According to r²SCAN, monoclinic RbH2PO4 [P2_1/m] has a b-axis hole mass mh,b of 2.5 m_e, a hole mass 14° off the a-axis of 9.6 m_e and a mh* (14° from c*) of 17 m_e.

At the r²SCAN level, BaCa6V4O17 [R-3m] shows a m* of holes parallel to the (001) plane of 45 m_e.

According to r²SCAN, Rb3Th2NpN6 [C2/m] has a b-axis hole mass mh,b of 1.0 m_e and a hole effective mass along the a axis of 1.1 m_e.

At the r²SCAN level, Sr6Au2N3Cl [P-3m1] shows a m* of holes parallel to the (001) plane of 13 m_e.

According to r²SCAN, K3AuGe4 [Pmmn] has a hole effective mass along c of 0.20 m_e, a hole effective mass along the a axis of 1.8 m_e and a b-axis hole mass mh,b of 40 m_e.

According to r2SCAN+U, CuMnTe4O10 [P42/nbc] has a m* of holes parallel to the (001) plane of 21 m_e and a hole effective mass along c of 5.4 m_e.

According to r2SCAN+rVV10, NaTlSr2Br6 [R3] has a m* of holes parallel to the (001) plane of 5.0 m_e and a hole effective mass along c of 6.2 m_e.

According to r²SCAN, AlRhO3 [P6_3/mmc] has a m* of holes parallel to the (001) plane of 10 m_e and a hole effective mass along c of 5.5 m_e.

According to r2SCAN+rVV10, GdPSeS3 [P2_1/m] has a b-axis hole mass mh,b of 0.36 m_e, a hole effective mass at 6° from [10−1] of 1.4 m_e and a hole effective mass at 10° from [101] of 2.1 m_e.

At the r²SCAN level, IrSbAs [P2_1/c] shows a mh at 7° to [001] of 0.23 m_e, a b-axis hole mass mh,b of 0.41 m_e and a hole effective mass at 7° from the normal to the bc plane of 1.1 m_e.

At the r2SCAN+rVV10 level, Rb2K3CuAs2 [P6_3/mmc] shows a m* of holes parallel to the (001) plane of 2.2 m_e and a hole effective mass along c of 25 m_e.

According to r2SCAN+rVV10, CsKTe [P4/nmm] has a m* of holes parallel to the (001) plane of 1.5 m_e and a hole effective mass along c of 11 m_e.

At the r2SCAN+rVV10 level, BaSrMgAs2 [Cmc2_1] shows a hole effective mass along the a axis of 0.35 m_e, a b-axis hole mass mh,b of 1.6 m_e and a hole effective mass along c of 1.8 m_e.

According to r2SCAN+rVV10, C4H6N6O6 [P-1] has a hole effective mass at 11° from [1−11] of 1.5 m_e, a hole mass 30° off the a-axis of 2.4 m_e and a hole effective mass at 12° from [111] of 5.2 m_e.

According to r²SCAN, ordered Rb0.5K1.5MgSn [Pm] has a hole effective mass at 5° from [10−1] of 0.65 m_e, a b-axis hole mass mh,b of 1.2 m_e and a hole effective mass at 6° from [101] of 3.9 m_e.

At the r²SCAN level, orthorhombic SrHfO3 [Pnma] shows a hole effective mass along c of 3.2 m_e, a hole effective mass along the a axis of 4.0 m_e and a b-axis hole mass mh,b of 4.1 m_e.

According to r2SCAN+rVV10, C21H12ClN3O [P-1] has a hole mass 2° off the a-axis of 7.9 m_e and a mh* (16° from c*) of 40 m_e.

According to r2SCAN+U, Cd2FeGeO4 [P1] has a hole effective mass at 19° from [1−11] of 1.2 m_e, a hole effective mass at 5° from [1−1−1] of 2.1 m_e and a hole effective mass at 18° from [110] of 7.1 m_e.

At the r²SCAN level, AgPa2NbO8 [I-4] shows a m* of holes parallel to the (001) plane of 3.8 m_e and a hole effective mass along c of 6.3 m_e.

At the r2SCAN+rVV10 level, C3H9B3Cl9N3Si3 [R3c] shows a hole effective mass along c of 19 m_e.

According to r²SCAN, RbFe2S3 [Cmcm] has a hole effective mass along c of 2.9 m_e, a hole effective mass along the a axis of 15 m_e and a b-axis hole mass mh,b of 16 m_e.

According to r²SCAN, SrCa2PdO5 [Immm] has a hole effective mass along the a axis of 0.72 m_e and a b-axis hole mass mh,b of 2.9 m_e.

According to r²SCAN, Cs3K3MgF8 [R-3m] has a m* of holes parallel to the (001) plane of 9.2 m_e and a hole effective mass along c of 2.6 m_e.

According to r2SCAN+rVV10, C17H20N2O [P1] has a hole effective mass at 12° from the b axis of 7.7 m_e, a hole effective mass at 18° from [011] of 29 m_e and a hole effective mass at 9° from the normal to the bc plane of 36 m_e.

At the r2SCAN+rVV10 level, GePTe [Pnna] shows a hole effective mass along the a axis of 0.99 m_e, a b-axis hole mass mh,b of 1.5 m_e and a hole effective mass along c of 2.2 m_e.

At the r2SCAN+rVV10 level, C12H14N2O4S [Pc] shows a b-axis hole mass mh,b of 1.7 m_e and a mh at 5° to [001] of 34 m_e.

According to r2SCAN+rVV10, Ba(AsF6)2 [P1] has a mh at 7° to [001] of 18 m_e.

At the r²SCAN level, YCu3Te3 [Pnnm] shows a hole effective mass along c of 0.26 m_e, a b-axis hole mass mh,b of 0.50 m_e and a hole effective mass along the a axis of 0.57 m_e.

According to r2SCAN+U, CaNiNpO6 [C2/c] has a hole mass 24° off the a-axis of 5.5 m_e, a hole effective mass at 3° from [101] of 15 m_e and a b-axis hole mass mh,b of 17 m_e.

According to r2SCAN+rVV10, Ba2SrThSe7 [Imm2] has a b-axis hole mass mh,b of 0.61 m_e, a hole effective mass along the a axis of 1.2 m_e and a hole effective mass along c of 7.8 m_e.

According to r2SCAN+rVV10, Rb2ZnGeS4 [Fddd] has a hole effective mass along the a axis of 1.7 m_e, a b-axis hole mass mh,b of 2.8 m_e and a hole effective mass along c of 14 m_e.

At the r2SCAN+U level, BaLa4Cr4TiO15 [Cmmm] shows a hole effective mass along c of 2.9 m_e and a hole effective mass along the a axis of 7.4 m_e.